Computed values

Compound; Symmetry; Functional; Wavelength (dip in reflectance) [nm]; Reflectance (dip in reflectance) [%]
ScMgZrZn; F4̄3m; r²SCAN; 560; 48
BaSrAs₃; Cmmm; r2SCAN+rVV10; 600; 22
SrNiSn₂; R3̄m; r²SCAN; 520; 36
Y₂ZnGa₃; Pmm2; r²SCAN; 550; 44
CaIn₅O₈; F4̄3m; r²SCAN; 560; 3
Ba₂Ge₃; Cmcm; r²SCAN; 630; 35
ZrNiB4; Cmmm; r²SCAN; 440; 40
ZnSn₃Sb₄; R3m; r2SCAN+rVV10; 670; 38
Y₃ZnN; Pm3̄m; r²SCAN; 690; 37
ordered MgGa₀.₈Al₀.₂; P4/mmm; r²SCAN; 740; 70
La₂BiSb; R3̄m; r2SCAN+rVV10; 650; 36
MgRh₆Zn₅; Immm; r²SCAN; 590; 44
V₄Mo₃Ru; P4/mmm; r²SCAN; 440; 57
YNiC; P42/mmc; r²SCAN; 400; 41
TiRhPtAl; I4̄m2; r²SCAN; 720; 48
Mg₂PtIn; P6₃/mmc; r²SCAN; 410; 42